First-principles data

crystal & system & method & remark & result \\
\hline
clean W(110) surface & tetrakis(dimethylamido)hafnium adsorbed on a full inhibitor layer of tris(dimethylamino)(methyl)silane (bound by SiMe(NMe2)3 → SiC5H15N2* + C2H6N*; 1.3 per nm²), less one molecule per cell,, surface cell area 1.48 nm² & transition-state theory on rev-vdW-DF2//r²SCAN+rVV10 & not checked against measurements; with estimated vibrations & Arrhenius Ea for molecular desorption at 250 °C 1.73 eV; lg(k_des/s⁻¹), molecular desorption, T = 150 °C 3.0; lg(k_des/s⁻¹), molecular desorption, T = 250 °C 7.0; lg(k_des/s⁻¹), molecular desorption, T = 350 °C 9.7 \\
bare Ru(0001) & bis(hexafluoroacetylacetonato)copper adsorbed on a full inhibitor layer of aniline (bound by aniline → C6H6N* + ½ H2; 1.9 per nm²), 1.57 nm² cell & transition-state theory on r²SCAN+rVV10 & not checked against measurements; with estimated vibrations & Arrhenius Ea for molecular desorption at 250 °C 2.43 eV; log₁₀ of the Arrhenius prefactor for desorption of the intact molecule, in s⁻¹, at 250 °C 21.3; lg(k_des/s⁻¹), molecular desorption, T = 150 °C -7.7; lg(k_des/s⁻¹), molecular desorption, T = 250 °C -2.1; lg(k_des/s⁻¹), molecular desorption, T = 350 °C 1.6 \\
amorphous HfO2 film surface with an areal OH density of 6.7/nm² & tris(cyclopentadienyl)lanthanum adsorbed on a full inhibitor layer of aniline (bound by aniline + OH* → C6H6N* + H2O; 4.2 per nm²), less one molecule per cell,, surface cell area 1.19 nm² & transition-state theory on ωB97M-V//r²SCAN+rVV10 & not checked against measurements; one patch of a glass that a learned potential made; with estimated vibrations & Arrhenius Ea for molecular desorption at 250 °C 1.33 eV; lg(k_des/s⁻¹), molecular desorption, T = 150 °C 3.9; lg(k_des/s⁻¹), molecular desorption, T = 250 °C 6.9; lg(k_des/s⁻¹), molecular desorption, T = 350 °C 9.0 \\
SiO2 (amorphous, Si-CH3 surface density 4.1/nm²) & bis(ethylbenzene)molybdenum adsorbed, surface cell area 1.45 nm² & transition-state theory on rev-vdW-DF2//r²SCAN+rVV10 & not checked against measurements; one patch of a glass that a learned potential made; the slab may have a lower form & Arrhenius Ea for molecular desorption at 250 °C 0.52 eV; lg(k_des/s⁻¹), molecular desorption, T = 150 °C 11.7; lg(k_des/s⁻¹), molecular desorption, T = 250 °C 12.9 \\
clean TiN(100) surface & MoCl5 adsorbed on a full inhibitor layer of iodoethane (bound by EtI → C2H5* + I*; 1.7 per nm²), surface cell area 1.78 nm² & transition-state theory on rev-vdW-DF2//r²SCAN+rVV10 & not checked against measurements; its electronic state is in doubt; the inhibitors move aside, over an unknown barrier; with estimated vibrations & Arrhenius Ea for molecular desorption at 400 °C 4.69 eV; lg(k_des/s⁻¹), molecular desorption, T = 250 °C -25.9; lg(k_des/s⁻¹), molecular desorption, T = 400 °C -15.8; lg(k_des/s⁻¹), molecular desorption, T = 550 °C -9.4 \\
clean Co(0001) surface & bis(cyclopentadienyl)dimethylhafnium adsorbed, surface cell area 0.84 nm² & transition-state theory on optB88-vdW//r²SCAN+rVV10 & not checked against measurements & Arrhenius Ea for molecular desorption at 250 °C 1.01 eV; lg(k_des/s⁻¹), molecular desorption, T = 150 °C 6.5; lg(k_des/s⁻¹), molecular desorption, T = 250 °C 8.8; lg(k_des/s⁻¹), molecular desorption, T = 350 °C 10.4; lg(k_des/s⁻¹), molecular desorption, T = 450 °C 11.5 \\
Cl-passivated Si(100)-2×1 with each dimer atom bonded to one Cl & bis(cyclopentadienyl)ruthenium adsorbed, surface cell area 1.18 nm² & transition-state theory on HSE06-D3(BJ)//r²SCAN+rVV10 & not checked against measurements & Arrhenius Ea for molecular desorption at 250 °C 0.46 eV; lg(k_des/s⁻¹), molecular desorption, T = 150 °C 11.0; lg(k_des/s⁻¹), molecular desorption, T = 250 °C 12.1; lg(k_des/s⁻¹), molecular desorption, T = 350 °C 12.7 \\
amorphous InGaZnO4 film surface with an areal OH density of 6.9/nm² & tetrakis(ethylmethylamido)hafnium adsorbed, surface cell area 2.33 nm² & transition-state theory on r²SCAN+rVV10 & not checked against measurements; includes a rearrangement of the surface; one patch of a glass that a learned potential made; the adsorbed molecule has a nearly broken bond; the slab has a lower form & Arrhenius Ea for molecular desorption at 250 °C 2.49 eV; log₁₀ of the Arrhenius prefactor for desorption of the intact molecule, in s⁻¹, at 250 °C 22.4; lg(k_des/s⁻¹), molecular desorption, T = 150 °C -7.3; lg(k_des/s⁻¹), molecular desorption, T = 250 °C -1.6; lg(k_des/s⁻¹), molecular desorption, T = 350 °C 2.2; lg(k_des/s⁻¹), molecular desorption, T = 450 °C 5.0 \\